Calculations on an O atom (bonded to 1 In, 1 Ga and 1 Zn; 1.58 Å from the defect) at interstitial H (charge -1; as a hydroxyl; nearest metals Zn at 2.2 Å, Ga at 2.2 Å, Ga at 2.6 Å, Zn at 2.8 Å and In at 3.1 Å) in amorphous InGaZnO₄ with LAK on r2SCAN geometries (remark: such values missed their lab check; a learned potential made the glass; metals trap two of the electrons, and in HSE06 such forms are almost never as stable as charge +1; includes a lasting rearrangement of the glass) yield a ¹⁷O quadrupole coupling constant (C_Q) of 3.84 MHz.